When a Zn atom (bonded to 4 O; 2.93 Å from the defect) at an O vacancy holding one H (charge +1; as H on metal; the missing O was bonded to 1 Ga and 2 Zn; nearest metals Ga at 1.8 Å, Zn at 1.9 Å, Zn at 2.1 Å, Zn at 2.9 Å and Ga at 3.3 Å) in non-crystalline In–Ga–Zn oxide with [In]:[Ga]:[Zn] = 2:1:3 is calculated with DFT (r2SCAN) (remark: not checked against measurements; a learned potential made the glass; without the cell's charged background, about 0.2 eV higher per unit of positive charge; with the core hole its sign may differ), the initial-state zinc 1s core-electron binding energy minus its mean value in the film without defects is 0.24 eV and the initial-state zinc 1s core-electron binding energy minus that of the same atom without the defect is 0.03 eV.